According to DFT-PBEsol, Rb3K2LiBi2 (space group R-3m) (remark: doubtful: the gap is so narrow that the bands may be inverted) has an effective mass of electrons of 0.07 m_0. According to DFT-HSE06, the v$_{Sb}^{×}$ defect in Au$_3$In$_2$Sb (space group C2/m, no. 12) (36 atoms per supercell) (remark: doubtful) has a density of states within about 0.4 eV of the Fermi energy of 0.299 states/eV per atom. According to HISS, a (100)-oriented surface of ScCuSSe (space group C2/m, no. 12) (18.6 Å thick) (remark: doubtful: it includes the strain energy of another functional's geometry) has a surface formation energy of 0.35 J/m². At the r2SCAN+rVV10 level, a (10$\bar{1}$0)-oriented surface of Cu$_2$FeAlO$_4$ (space group P$\bar{3}$m1, no. 164) (12.2 Å thick) shows a largest local spin magnetic moment μ$_{spin}$ of 4.013 μ_B.